Calculated properties

Q: What does r2SCAN+rVV10 give for a 4-layer stack of MoS2 in AbA BcB AbA BcB stacking (sites lettered from the bottom, anions in capitals, doped by two symmetric gates, carriers at 300 K, atoms held fixed) (remark: not checked against measurements; rough if the carriers fill a light pocket)?
A: The Fermi level minus the valence band maximum with 3×10¹³ holes per cm² is -85 meV, the Fermi level minus the valence band maximum with 1×10¹³ holes per cm² is -20 meV, the Fermi level minus the valence band maximum with 0.3×10¹³ holes per cm² is 22 meV, the Fermi level minus the conduction band minimum with 0.3×10¹³ electrons per cm² is -60 meV, the Fermi level minus the conduction band minimum with 1×10¹³ electrons per cm² is -23 meV and the Fermi level minus the conduction band minimum with 3×10¹³ electrons per cm² is 18 meV.

Q: What does DFT (LDA) give for a 3-layer stack of BN in Ab Ca Ab stacking (stacking order: bottom → top, anions: uppercase, doping: symmetric dual gate, carrier temperature: 300 K, geometry: fixed) (remark: not checked against measurements; rough if the carriers fill a light pocket)?
A: The Fermi level minus the valence band maximum with 3×10¹³ holes per cm² is 16 meV, the Fermi level minus the valence band maximum with 1×10¹³ holes per cm² is 47 meV and the Fermi level minus the valence band maximum with 0.3×10¹³ holes per cm² is 78 meV.

Task: estimate the rev-vdW-DF2 with spin-orbit coupling result for a 180°-twisted bilayer with a lower MoS2 layer on AbA sites and an upper WS2 layer on BaB sites (stacking listed bottom to top, anions in uppercase, strained to a common in-plane lattice constant, symmetric dual-gate doping, electronic temperature 300 K, fixed atomic positions) (remark: not checked against measurements; rough if the carriers fill a light pocket).
Answer: Fermi level minus the valence band maximum with 3×10¹³ holes per cm² -69 meV, Fermi level minus the valence band maximum with 1×10¹³ holes per cm² -9 meV, Fermi level minus the valence band maximum with 0.3×10¹³ holes per cm² 31 meV, Fermi level minus the conduction band minimum with 0.3×10¹³ electrons per cm² -52 meV, Fermi level minus the conduction band minimum with 1×10¹³ electrons per cm² -26 meV and Fermi level minus the conduction band minimum with 3×10¹³ electrons per cm² -6 meV

Q: What does r2SCAN+rVV10 give for WS2 (3 layers, stacked AbA BcB CaC) (stacking order: bottom → top, anions: uppercase, doping: symmetric dual gate, carrier temperature: 300 K, geometry: fixed) (remark: not checked against measurements; rough if the carriers fill a light pocket)?
A: The Fermi level minus the valence band maximum with 3×10¹³ holes per cm² is -94 meV, the Fermi level minus the valence band maximum with 1×10¹³ holes per cm² is -21 meV, the Fermi level minus the valence band maximum with 0.3×10¹³ holes per cm² is 22 meV, the Fermi level minus the conduction band minimum with 0.3×10¹³ electrons per cm² is -50 meV, the Fermi level minus the conduction band minimum with 1×10¹³ electrons per cm² is -20 meV and the Fermi level minus the conduction band minimum with 3×10¹³ electrons per cm² is 16 meV.

Q: What does r2SCAN+rVV10 give for a 3-layer stack of H-MoTe2 in AbA BcB AbA stacking (stacking order: bottom → top, anions: uppercase, doping: symmetric dual gate, carrier temperature: 300 K, geometry: fixed) (remark: not checked against measurements; rough if the carriers fill a light pocket)?
A: The Fermi level minus the valence band maximum with 3×10¹³ holes per cm² is -10 meV, the Fermi level minus the valence band maximum with 1×10¹³ holes per cm² is 20 meV, the Fermi level minus the valence band maximum with 0.3×10¹³ holes per cm² is 54 meV, the Fermi level minus the conduction band minimum with 0.3×10¹³ electrons per cm² is -86 meV, the Fermi level minus the conduction band minimum with 1×10¹³ electrons per cm² is -52 meV and the Fermi level minus the conduction band minimum with 3×10¹³ electrons per cm² is -14 meV.

Q: What does r2SCAN+rVV10 give for a 3-layer stack of WSe2 in AbA CaC AbA stacking (sites lettered from the bottom, anions in capitals, doped by two symmetric gates, carriers at 300 K, atoms held fixed) (remark: not checked against measurements; rough if the carriers fill a light pocket)?
A: The Fermi level minus the valence band maximum with 3×10¹³ holes per cm² is -68 meV, the Fermi level minus the valence band maximum with 1×10¹³ holes per cm² is -12 meV, the Fermi level minus the valence band maximum with 0.3×10¹³ holes per cm² is 29 meV, the Fermi level minus the conduction band minimum with 0.3×10¹³ electrons per cm² is -67 meV, the Fermi level minus the conduction band minimum with 1×10¹³ electrons per cm² is -34 meV and the Fermi level minus the conduction band minimum with 3×10¹³ electrons per cm² is 1 meV.

Task: estimate the r2SCAN+rVV10 result for bilayer 3R-MoSe2 with stacking sequence AbA-BcB from bottom to top (stacking order: bottom → top, anions: uppercase, doping: symmetric dual gate, carrier temperature: 300 K, geometry: fixed) (remark: not checked against measurements; rough if the carriers fill a light pocket).
Answer: Fermi level minus the valence band maximum with 3×10¹³ holes per cm² -51 meV, Fermi level minus the valence band maximum with 1×10¹³ holes per cm² 1 meV, Fermi level minus the valence band maximum with 0.3×10¹³ holes per cm² 39 meV, Fermi level minus the conduction band minimum with 0.3×10¹³ electrons per cm² -64 meV, Fermi level minus the conduction band minimum with 1×10¹³ electrons per cm² -37 meV and Fermi level minus the conduction band minimum with 3×10¹³ electrons per cm² -14 meV

Q: What does r2SCAN+rVV10 give for a vertical heterojunction of single-layer MoSe2 over single-layer WSe2 in parallel AbA CaC stacking (stacking listed bottom to top, anions in uppercase, strained to a common in-plane lattice constant, symmetric dual-gate doping, electronic temperature 300 K, fixed atomic positions) (remark: not checked against measurements; rough if the carriers fill a light pocket)?
A: The Fermi level minus the valence band maximum with 3×10¹³ holes per cm² is -49 meV, the Fermi level minus the valence band maximum with 1×10¹³ holes per cm² is 2 meV, the Fermi level minus the valence band maximum with 0.3×10¹³ holes per cm² is 40 meV, the Fermi level minus the conduction band minimum with 0.3×10¹³ electrons per cm² is -34 meV, the Fermi level minus the conduction band minimum with 1×10¹³ electrons per cm² is 1 meV and the Fermi level minus the conduction band minimum with 3×10¹³ electrons per cm² is 24 meV.

Q: What does DFT (LDA) give for a 4-layer stack of InSe in AbbA BccB CaaC AbbA stacking (stacking order: bottom → top, anions: uppercase, doping: symmetric dual gate, carrier temperature: 300 K, geometry: fixed) (remark: not checked against measurements; rough if the carriers fill a light pocket)?
A: The Fermi level minus the valence band maximum with 3×10¹³ holes per cm² is 9 meV, the Fermi level minus the valence band maximum with 1×10¹³ holes per cm² is 45 meV, the Fermi level minus the valence band maximum with 0.3×10¹³ holes per cm² is 79 meV, the Fermi level minus the conduction band minimum with 0.3×10¹³ electrons per cm² is 78 meV, the Fermi level minus the conduction band minimum with 1×10¹³ electrons per cm² is 162 meV and the Fermi level minus the conduction band minimum with 3×10¹³ electrons per cm² is 429 meV.